compound; case; method; remark; result
the reaction CH3NC(CH3)NCH* + O* → CH3NC(CH3)NC* + OH* on Co(0001); -; optB88-vdW//rev-vdW-DF2; not checked against measurements; reaction energy (each species adsorbed separately) 0.10 eV
a-SiOC (9 at.% C, H-free, Si42C10O64 supercell); reaction Si-O + H2S → Si-SH + H-O of one molecule with one Si-O bond, mean over 3 typical bonds; r²SCAN on r²SCAN+rVV10 geometries; "the same calculation in r2SCAN+rVV10 missed its lab check on reaction energies; the glass is a bond-switching model"; reaction energy (from the free gas and the empty glass, negative if favourable) 1.88 eV
the reaction NH* + O* → OH* + N* on Pt(111); -; r²SCAN+rVV10//rev-vdW-DF2; not checked against measurements; reaction energy (each species adsorbed separately) 0.43 eV
F/Si0.5Ge0.5(100)-(2×1) at a coverage of one F on each dimer atom; "etch step (*Ge)(*Si)GeF2 + F2(g) → (*Si)GeF3 + *GeF (F2 breaking the Ge-Ge back bond; once the site has reacted with 1 F2), at the Ge that starts bonded to F at 1.72, F at 1.78, Si at 2.40 and Ge at 2.43 Å, whose 2.43 Å bond breaks, 1.22 nm² cell"; RPBE//r²SCAN+rVV10; "not checked against measurements; one random arrangement of the alloy"; "reaction energy (from the separated reactants to the product) -4.87 eV; reaction energy (from the separated reactants to the product, at the best site found) -5.13 eV"
bare cubic TaN(100), distorted; etch step Cl2(g) → 2 Cl (each on 1 Ta) (Cl2 breaking its Cl-Cl bond), 1.54 nm² cell; rev-vdW-DF2//r²SCAN+rVV10; "not checked against measurements; its electronic state is in doubt; the ideal slab's distortion is peculiar to this cell"; reaction energy (from the separated reactants to the product) -5.41 eV
clean copper (111) surface; "reaction NMe2* → NMe* + CH3* (ligand's decomposition on a metal; following HNMe2 → NMe2* + H), 0.88 nm² cell"; RPBE//r²SCAN+rVV10; not checked against measurements; "reaction energy 0.50 eV; reaction energy (to the product, at the best site found) 0.51 eV"
hydroxylated wurtzite ZnO(0001) with 5.6 bridging OH/nm²; reaction OH* + HCOOH → O2CH* + H2O (surface group's replacement), 1.08 nm² cell; RPBE//r²SCAN+rVV10; "not checked against measurements; the polar slab has an unscreened field; the product isn't quite the equation's"; "reaction energy (from the separated reactants to the separated products) -0.72 eV; reaction energy (from the separated reactants to the adsorbed products, before desorption) -1.36 eV; desorption energy of the gaseous product 0.64 eV"
HCHO(ads) → HCO(ads) + H(ads) on Ir(111) at a CH2CHCH2 precoverage of 2.9 nm⁻²; 1.03 nm² cell; rev-vdW-DF2; not checked against measurements; reaction energy (each species adsorbed separately) -0.63 eV